Simulation summary

1. MoI₄* → MoI₃* + I* on the Si-terminated Mo₃Si(110) surface: r2SCAN+rVV10//rev-vdW-DF2 (remark: this method puts whole depositions too far uphill) reaction energy (each species adsorbed separately) -0.88 eV
2. hydroxylated α-cristobalite SiO₂(101) with 4.9 single silanols per nm², reaction Hf-O-H* + TiCl4 → Hf-O-TiCl3* + HCl (next cycle's ligand exchange; following O-H* + HfCl4 → O-HfCl3* + HCl and then O-HfCl3* + H2O → O-HfCl2(OH)* + HCl and then O-HfCl2(OH)* + H2O → O-HfCl(OH)2* + HCl and then O-HfCl(OH)2* + H2O → O-Hf(OH)3* + HCl; the grafted Hf is bonded to one O and one OH of the surface), 1.63 nm² cell: ωB97M-V//r2SCAN+rVV10 (remark: not checked against measurements; other bonds change too) reaction energy (from the separated reactants to the separated products) -0.35 eV, reaction energy (from the separated reactants to the adsorbed products, before desorption) -0.59 eV, desorption energy of the gaseous product 0.24 eV
3. reaction SiI* → I* + Si* on Si-terminated hexagonal MoSi2(10-11): rev-vdW-DF2 (remark: not checked against measurements; the surface itself rearranges) reaction energy (each species adsorbed separately) -0.34 eV
4. C₂H₆* → C₂H₅* + H* on the Al-terminated Al₃Ta(110) surface: r2SCAN+rVV10//rev-vdW-DF2 (remark: not checked against measurements) reaction energy (each species adsorbed separately) 0.64 eV
5. bond scission of adsorbed CH₃C(C)CH₂ that gives CH₃C(C)CH* and H* on rhodium (111): RPBE//rev-vdW-DF2 (remark: not checked against measurements) reaction energy (each species adsorbed separately) 0.07 eV
6. elementary step *CH₂OH → *CHOH + *H on the Ni/Si-terminated (010) facet of NiSi in the cell setting with b < a < c: rev-vdW-DF2 (remark: not checked against measurements) reaction energy (each species adsorbed separately) 0.25 eV
7. clean TiO₂-terminated (001) surface of tetragonal SrTiO₃, etch step HF(g) → F (on 1 Ti) + H (on 1 O) (HF splitting its H-F bond, starting over Ti and O), 1.21 nm² cell: rev-vdW-DF2//r2SCAN+rVV10 (remark: not checked against measurements) reaction energy (from the separated reactants to the product) -1.81 eV
8. bare C54-phase TiSi₂(001), reaction MoO2Br2 → MoOBr2* + O*, 1.57 nm² cell: r2SCAN+rVV10 (remark: not checked against measurements; other bonds change too; the slab has a lower form) reaction energy (from the separated reactants to the adsorbed products) -5.80 eV
9. decomposition of adsorbed CCHCCO to adsorbed CCHC and adsorbed CO on the Ru(101̄5) surface: RPBE//rev-vdW-DF2 (remark: not checked against measurements) reaction energy (each species adsorbed separately) -0.56 eV
10. amorphous Si₃N₄, surface groups: 4.3 NH₂/nm² + 4.3 NH/nm², reaction RuCpEt(CO)2 → RuC9H10O2* (in which the surface's Si-N bond parts; RuCpEt(CO)2 = dicarbonyl(cyclopentadienyl)(ethyl)ruthenium), 1.16 nm² cell: rev-vdW-DF2//r2SCAN+rVV10 (remark: not checked against measurements; its edge-sharing tetrahedra may be unusually reactive; one patch of a glass that a learned potential made; the slab has a lower form) reaction energy (from the separated reactants to the adsorbed products) -0.73 eV
11. bond scission of adsorbed CH₂NH that gives CH₂* and NH* on the Si-terminated (101̄2) surface of NbSi₂: rev-vdW-DF2 (remark: not checked against measurements; the surface itself rearranges) reaction energy (each species adsorbed separately) -1.07 eV
12. the reaction CH2* → CH* + H* on W(110): rev-vdW-DF2 (remark: not checked against measurements) reaction energy (each species adsorbed separately) -0.88 eV